HSE06 hybrid DFT run on tetragonal InAl₄P₃As₂ (No. 119) (remark: doubtful) finished: direction-averaged hole mass m_h (harmonic mean) = 0.325 m_e
MN12-L run on BeZnTe2 (Pmc21) finished: direction-averaged hole mass m_h (harmonic mean) = 0.351 m_e
AK13 run on tetragonal Mg₂GeSiP₄ (No. 82) finished: direction-averaged hole mass m_h (harmonic mean) = 0.504 m_e
DFT (PBEsol) run on orthorhombic SnMg₃SeTe₃ (No. 25) finished: direction-averaged hole mass m_h (harmonic mean) = 0.692 m_e